Task: estimate the HSE06 result for Ba2BiInSe5 [Cmc2_1, no. 36].
Answer: E_form -1.4 eV atom⁻¹

Task: estimate the r2SCAN result for Al2GaInO6 [C2/c, no. 15].
Answer: E_form -2.5 eV atom⁻¹

Q: What does r2SCAN+rVV10 give for AuRbTe2 [P4/mbm, no. 127]?
A: The E_form is -0.6 eV atom⁻¹.

Q: What does r2SCAN give for DyTh3Pd12 [P4/mmm]?
A: The E_form is -1.0 eV atom⁻¹.

Task: estimate the r2SCAN result for Cr4CuFeSe8 [F-43m, no. 216].
Answer: E_form -0.7 eV atom⁻¹

Task: estimate the r2SCAN+rVV10 result for BiS8Sb4 [F-43m, no. 216].
Answer: E_form -0.2 eV atom⁻¹

Task: estimate the r2SCAN result for Nb2O4Sr [Pbcm, no. 57].
Answer: E_form -2.9 eV atom⁻¹

Task: estimate the r2SCAN result for AlErMn [Imma, no. 74].
Answer: E_form -0.4 eV atom⁻¹

Q: What does HSE06 give for AgCd2AlS4 [Pmn21]?
A: The E_form is -0.8 eV atom⁻¹.

Task: estimate the r2SCAN+rVV10 result for AsBePSi [Cc, no. 9].
Answer: E_form -0.4 eV atom⁻¹

Task: estimate the r2SCAN result for CuIr2Si3Sr2 [Amm2, no. 38].
Answer: E_form -0.7 eV atom⁻¹

Q: What does r2SCAN give for MnPd6Tl [I4mm]?
A: The E_form is -0.3 eV atom⁻¹.

Q: What does HSEsol give for Cs2HgSe2 [I4/mmm, no. 139]?
A: The E_form is -1.0 eV atom⁻¹.

Task: estimate the r2SCAN result for AgNb3O8 [Ibam].
Answer: E_form -2.5 eV atom⁻¹

Task: estimate the r2SCANh result for ordered Hg0.2Cd0.8Te [R3m, no. 160].
Answer: E_form -0.5 eV atom⁻¹

Task: estimate the HSE06 result for BaSrLuBiO6 [P21].
Answer: E_form -2.5 eV atom⁻¹

Task: estimate the r2SCAN+rVV10 result for monoclinic niobium ditelluride [C2/m, no. 12].
Answer: E_form -0.5 eV atom⁻¹

Task: estimate the r2SCAN+rVV10 result for AsS2Te [P1, no. 1].
Answer: E_form 0.0 eV atom⁻¹

Task: estimate the r2SCAN result for Li4Pd3Sc [P4mm, no. 99].
Answer: E_form -0.5 eV atom⁻¹

Task: estimate the r2SCAN result for CuSn2 [Fm-3m].
Answer: E_form 0.1 eV atom⁻¹

Q: What does r2SCAN+U give for C2FeMgO6 [R-3, no. 148]?
A: The E_form is -2.0 eV atom⁻¹.

Q: What does r2SCAN give for Mo2Nb3Ru [Cmmm, no. 65]?
A: The E_form is -0.2 eV atom⁻¹.

Q: What does r2SCAN give for O6Sc4Sr [Cmcm, no. 63]?
A: The E_form is -3.4 eV atom⁻¹.

Task: estimate the r2SCAN result for Ho4RhTl [F-43m, no. 216].
Answer: E_form -0.6 eV atom⁻¹

Q: What does r2SCANh give for CuMnO4V [Cmcm, no. 63]?
A: The E_form is -2.0 eV atom⁻¹.

Task: estimate the r2SCANh result for Cu2Se3SiTeZn [Cm, no. 8].
Answer: E_form -0.5 eV atom⁻¹

Task: estimate the HSEsol result for SrZn2O3 [Cmc21].
Answer: E_form -2.0 eV atom⁻¹

Task: estimate the r2SCAN+rVV10 result for Ag2Cl5Hg [C2/c, no. 15].
Answer: E_form -0.7 eV atom⁻¹

Q: What does r2SCAN give for Ca4GeO6 [R-3c]?
A: The E_form is -2.9 eV atom⁻¹.

Task: estimate the r2SCAN result for double perovskite strontium aluminum niobate.
Answer: E_form -3.3 eV atom⁻¹

Task: estimate the r2SCAN result for L21 AuCuZn2.
Answer: E_form -0.2 eV atom⁻¹

Q: What does r2SCAN give for MoTa5 [P4/mmm, no. 123]?
A: The E_form is -0.1 eV atom⁻¹.